Computed values

a-InGaZnO$_4$ obtained at a quenching rate of 3 K ps⁻¹, O atom (bonded to 3 In and 1 Ga; 3.30 Å from the defect) at interstitial H (charge -1; as a hydroxyl; nearest metals Ga at 2.4 Å, In at 2.4 Å, Zn at 2.4 Å, In at 2.7 Å and Ga at 3.4 Å)
functional: r²SCAN
remark: not checked against measurements; a learned potential made the glass; metals trap two of the electrons, and in HSE06 such forms are almost never as stable as charge +1; includes a lasting rearrangement of the glass; without the cell's charged background, about 0.2 eV higher per unit of positive charge; with the core hole its sign may differ
initial-state O 1s core-level shift (CLS) from the mean O binding energy in the defect-free film: 0.32 eV
initial-state ΔBE(O 1s) vs. the same atom without the defect: -0.10 eV